{"compound": "SiO₂(101) (α-cristobalite) with a surface hydroxyl density of 4.9 nm⁻² in the form of single silanols", "system": "etch step (*O)3SiF + HF(g) → (*O)2SiF2 + *OH (HF breaking the Si-O back bond), 1.63 nm² supercell", "method": "r2SCAN+rVV10", "zero-point correction to the activation barrier (from the adsorbed state) [eV]": -0.08, "zero-point correction to the transition-state energy (relative to the separated reactants) [eV]": 0.00, "zero-point correction to the adsorption energy before reaction [eV]": 0.08, "zero-point correction to the reaction energy (from the separated reactants to the product) [eV]": 0.10}
{"compound": "(2×1) Si₀.₅Ge₀.₅(100) with one chlorine atom chemisorbed on each atom of the surface dimers", "system": "etch step (*Ge)(*Si)(*SiCl)GeCl + HCl(g) → (*Si)(*SiCl)GeCl2 + *GeH (HCl breaking the Ge-Ge back bond), at the Ge that starts bonded to Cl at 2.16, Si at 2.40, Si at 2.47 and Ge at 2.44 Å, whose 2.44 Å bond breaks, 1.22 nm² cell", "method": "r2SCAN+rVV10", "remark": "one random arrangement of the alloy", "zero-point correction to the activation barrier (from the adsorbed state) [eV]": -0.08, "zero-point correction to the transition-state energy (relative to the separated reactants) [eV]": -0.06, "zero-point correction to the adsorption energy before reaction [eV]": 0.03, "zero-point correction to the reaction energy (from the separated reactants to the product) [eV]": 0.05}
{"compound": "stepped Si(001)-2x1:H surface, SB steps, no rebonding at the edge", "system": "reaction SiCl4(g) + H* → SiCl3* + HCl(g) (exchange with a surface group; the two bonds swap partners) at a surface Si atom at a step's edge, 4.73 nm² supercell", "method": "r2SCAN+rVV10", "zero-point correction to the activation barrier (from the adsorbed state) [eV]": -0.09, "zero-point correction to the transition-state energy (relative to the separated reactants) [eV]": -0.07, "zero-point correction to the adsorption energy before reaction [eV]": 0.01, "zero-point correction to the reaction energy (from the separated reactants to the separated products) [eV]": -0.04}